DFT results

When KSr(NH₂)₃ in P2₁/c is calculated with r2SCAN shifted to the HSE06 gap, the refractive index in the long-wavelength limit is 1.62, the ε_inf is 2.64, the refractive index at 589 nm is 1.65, the optical birefringence (λ → ∞) is 0.068, the Δn(589 nm) is 0.089 and the Abbe number is 29.
We ran DFT (r2SCAN) on ZrMn₃Pd₁₂ in P4/mmm and found that its 4d-projected electron count per Zr site in the occupied bands is 2.8, its normalized first moment of the occupied Zr 4d projected density of states about EF is -3.13 eV, its 3d-projected electron count per Mn site in the occupied bands is 5.4, its normalized first moment of the occupied Mn 3d projected density of states about EF is -2.91 eV, its 4d-projected electron count per Pd site in the occupied bands is 9.3 and its normalized first moment of the occupied Pd 4d projected density of states about EF is -2.75 eV.
We ran DFT (r2SCAN) on PdAu5Zn2 in Pbam and found that its small-sphere absorption in water over the 400–700 nm range is 21 μm²/μm³ and its small-sphere absorption in water over the 700–1350 nm range is 3.6 μm²/μm³.
When GeVI4 in C2/m is calculated with r2SCAN+U+rVV10, the spin splitting between the valence band edges is 0.39 eV and the width of the fully spin-polarized energy window above the CBM is 0.02 eV.
We ran DFT (r2SCAN) on YMg₇Ag₅ in Imm2 and found that its real part of the relative permittivity at 633 nm is -13 and its imaginary part of the dielectric constant at a wavelength of 633 nm is 8.4.
We ran r2SCAN+rVV10 on C₈H₈AgF₃N₄O₃S in P-1 and found that its rate of change of the band gap with pressure is -105 meV/GPa, its calculated bandgap volume deformation potential αV is 1.63 eV, its calculated direct-gap volume deformation potential aV is 1.47 eV and its K is 15.6 GPa.
We ran DFT (r2SCAN) on CaLa₂Rh in R3m and found that its shortest La–Rh bond length is 2.85 angstrom and its Ca–Ca nearest-neighbor distance is 4.13 angstrom.
We ran DFT (r2SCAN) on Pd₅AuGa₆ in Cmmm and found that its 450 nm reflectance is 52 %, its 550 nm reflectance is 60 %, its 633 nm reflectance is 63 % and its 650 nm reflectance is 64 %.